Calculated properties

[DFT (r2SCAN)] SrPSe₃ (space group P2₁/c), Bi-on-Se substitution (site 2 of 3), 1-in-24 replacement: net magnetic moment of the simulation cell (spin only) = 1 μB, highest spin magnetic moment among all atomic sites = 0.267 μB
[DFT (r2SCAN)] calcium orthostannate (space group Pbam), Rh-on-Sn substitution, 1-in-4 replacement: net magnetic moment of the simulation cell (spin only) = 1 μB, highest spin magnetic moment among all atomic sites = 0.617 μB
[DFT (PBEsol)] calcium hexafluorosilicate (space group R-3), neutral Si vacancy defect, 32-atom simulation cell: net magnetic moment of the simulation cell (spin only) = 4 μB, highest spin magnetic moment among all atomic sites = 0.641 μB
[PBEsol+D3(BJ)] SrLi₂AsH (space group Cmcm), neutral H vacancy defect, 40-atom simulation cell: net magnetic moment of the simulation cell (spin only) = 1 μB, highest spin magnetic moment among all atomic sites = 0.025 μB